## Sr2OsO6 (space group P-3)
SevenNet-l3i5+D3(BJ) (machine-learned potential) results
isotropic shear modulus μ (Hill approximation): 32.33 GPa
Young's modulus (Voigt–Reuss–Hill average): 86.45 GPa
stiffness matrix element C11: 148.7 GPa
stiffness matrix element C12: 62.97 GPa
stiffness matrix element C13: 59.72 GPa
stiffness matrix element C33: 134.7 GPa

## NbWV4 (space group F-43m)
MACE-MPA-0 (machine-learned potential) results
isotropic shear modulus μ (Hill approximation): 95.81 GPa
Young's modulus (Voigt–Reuss–Hill average): 250.2 GPa
stiffness matrix element C11: 325.6 GPa
stiffness matrix element C12: 158.8 GPa
stiffness matrix element C44: 105.1 GPa
Poisson's ratio νH in the Hill approximation: 0.305

## LaMg2Zn2 (space group C2/m)
MACE-MPA-0 (machine-learned potential) results
remark: doubtful: it relaxed to a cell whose proportions differ from the given one's by over 8%
isotropic shear modulus μ (Hill approximation): 19.84 GPa
Young's modulus (Voigt–Reuss–Hill average): 51.80 GPa
Poisson's ratio νH in the Hill approximation: 0.305
longitudinal sound speed in the polycrystalline material: 4.002 km/s
S-wave velocity of the polycrystalline material: 2.118 km/s
Debye temperature ΘD from the average sound velocity: 244.7 K

## AgCd2InS4 (space group I-42m)
SevenNet-l3i5+D3(BJ) (machine-learned potential) results
isotropic shear modulus μ (Hill approximation): 13.49 GPa
Young's modulus (Voigt–Reuss–Hill average): 37.63 GPa
stiffness matrix element C11: 69.87 GPa
stiffness matrix element C12: 55.07 GPa
stiffness matrix element C13: 54.27 GPa
stiffness matrix element C33: 68.83 GPa